formula, symmetry, system, method, remark, result, observed
GaSe (gallium selenide), Fm-3m, -, r2SCAN+D3(BJ), -, density of states within about 0.2 eV of the Fermi level 0.391 states/eV per atom; mean Fermi velocity 10.13 10⁵ m/s; energy relative to the P-6m2 structure 267.3 meV/atom, -
PbSi3 (lead silicide), P3m1, -, vdW-DF-C09, -, density of states within about 0.2 eV of the Fermi level 0.183 states/eV per atom; mean Fermi velocity 3.928 10⁵ m/s, -
Pt3NiSi4, Pm, +1% biaxial strain in the (001) plane, revPBE, -, density of states within about 0.2 eV of the Fermi level 0.252 states/eV per atom, -
TaCrN2, P4/mmm, -, optB86b-vdW, -, density of states within about 0.2 eV of the Fermi level 0.444 states/eV per atom; mean Fermi velocity 6.218 10⁵ m/s; spin polarisation near the Fermi level 3.95 %; largest spin moment on one atom 2.401 μB, -
CrPAs, C2/m, -, DFT (LDA), -, density of states within about 0.2 eV of the Fermi level 0.279 states/eV per atom, -
Heusler Co2MnSi, Fm-3m, -, DFT-r2SCAN, -, density of states within about 0.2 eV of the Fermi level 0.270 states/eV per atom; mean Fermi velocity 5.877 10⁵ m/s; spin polarisation near the Fermi level 99.34 %; largest spin moment on one atom 3.152 μB, "ordered moment = 3.6 μB (L21, for Mn)"
MoReS4 (molybdenum rhenium sulfide), -, "two-dimensional crystal, in-plane strain: -1.6%, biaxial", DFT-PBE, -, "density of states within about 0.2 eV of the Fermi level 0.497 states/eV per atom; energy relative to the unstrained cell 4.797 meV/atom; mean in-plane stress, positive in tension -1.822 N/m", -
Sr2TiTaO6 (strontium titanium tantalum oxide), P4/mmm, +1.5% [110]/[001] shear strain, DFT-r2SCAN, -, density of states within about 0.2 eV of the Fermi level 0.213 states/eV per atom; energy relative to the unstrained cell 0.791 meV/atom; shear stress 1.364 GPa, -
TaGe (tantalum germanide), F-43m, -, DFT-r2SCAN, -, density of states within about 0.2 eV of the Fermi level 0.685 states/eV per atom; mean Fermi velocity 4.365 10⁵ m/s; elastic constant C11 111.1 GPa; elastic constant C12 89.84 GPa; elastic constant C44 -8.60 GPa, -
intermetallic PtPd, P4/mmm, using the PtAu cell parameters, PW91+SOC, -, density of states within about 0.2 eV of the Fermi level 1.920 states/eV per atom, -
Ge2SbGaTe5, P3m1, -, DFT-PBEsol, -, density of states within about 0.2 eV of the Fermi level 0.297 states/eV per atom, -
1T-PtSe2, P-3m1, -3% biaxial strain in the (0001) plane, DFT (LDA), -, density of states within about 0.2 eV of the Fermi level 0.257 states/eV per atom; mean Fermi velocity 4.472 10⁵ m/s, -
CaS3 (calcium sulfide), Pmm2, -, LAK, doubtful, density of states within about 0.2 eV of the Fermi level 0.151 states/eV per atom, -
intermetallic Ti2PtCu, P4mm, -, SCAN, -, density of states within about 0.2 eV of the Fermi level 0.650 states/eV per atom; mean Fermi velocity 3.584 10⁵ m/s, -
Mn3Ir, P63/mmc, +2.4% biaxial strain in the (10-10) plane, WC, -, density of states within about 0.2 eV of the Fermi level 1.152 states/eV per atom, -
Ti4InAlN2 (titanium indium aluminum nitride), P-6m2, -, DFT-PBE, -, density of states within about 0.2 eV of the Fermi level 0.503 states/eV per atom, -
HfTiSi2 (hafnium titanium silicide), P21/m, -, DFT-PBE, -, density of states within about 0.2 eV of the Fermi level 0.269 states/eV per atom, -
intermetallic CoTi2, Fm-3m, -, WC, -, density of states within about 0.2 eV of the Fermi level 0.958 states/eV per atom, -
Cs4Sb3Br3, Cm, -, DFT-PBE, -, density of states within about 0.2 eV of the Fermi level 0.655 states/eV per atom, -
GeSn5, P3m1, -, DFT-PBE, doubtful, density of states within about 0.2 eV of the Fermi level 0.075 states/eV per atom, -
WN (tungsten nitride), P63mc, -, DFT-PBEsol, -, density of states within about 0.2 eV of the Fermi level 0.681 states/eV per atom; mean Fermi velocity 3.975 10⁵ m/s; shear modulus (Hill average) 75.03 GPa; Young's modulus (Hill average) 208.8 GPa; elastic constant C11 378.2 GPa; elastic constant C12 255.8 GPa, WN (phase not stated): Young's modulus = 390 GPa (single crystal)
GeBiGaS4, I-4m2, at 1.5 GPa, DFT-PBE, -, density of states within about 0.2 eV of the Fermi level 0.117 states/eV per atom, -
Ta2Se5, Cmmm, -, r2SCAN+rVV10, -, density of states within about 0.2 eV of the Fermi level 0.574 states/eV per atom, -
intermetallic Ni3Cu, P-6m2, -, DFT-PBEsol, -, density of states within about 0.2 eV of the Fermi level 1.522 states/eV per atom; mean Fermi velocity 2.104 10⁵ m/s; spin polarisation near the Fermi level -74.52 %; largest spin moment on one atom 0.633 μB; Drude plasma energy (mean over directions) 5.622 eV; Drude plasma energy (in the basal plane) 5.905 eV, -